Calculated properties

| Crystal | Space group | Functional | Electron effective mass [m0] |
|---|---|---|---|
| triclinic C16H12N2S | P-1 | r2SCAN+rVV10 | 5.80 |
| monoclinic C15H10F3NO2 | P2_1 | r2SCAN+rVV10 | 6.70 |
| triclinic In3WO7 | P1 | r2SCAN+U | 0.43 |
| orthorhombic Ba2FeSbSe5 | Pnma | r2SCAN+rVV10 | 5.20 |
| NaLiBa2H6 | Fm-3m | r²SCAN | 0.44 |
| tetragonal CaMgGe | P4/nmm | r²SCAN | 0.48 |
| MgSO3 | P21/c | r²SCAN | 4.30 |
| triclinic C14H13BN6ORuS | P-1 | r2SCAN+rVV10 | 22.00 |